Within rMS-RPBEl, VFePt2 (space group P4/mmm) (remark: doubtful: it includes the strain energy of another functional's geometry) is found to have a formation energy of -0.56 eV per atom. ReGaSi (space group P4/nmm) was studied in DFT-r2SCAN, where its formation energy equals -0.33 eV per atom. Within mBEEF, Ta2V2GeSi (space group P4mm) (remark: doubtful: it includes the strain energy of another functional's geometry) is found to have a formation energy of -0.47 eV per atom. Cu3In (space group Pm-3m) was studied in DFT-r2SCAN, where its formation energy equals 0.03 eV per atom.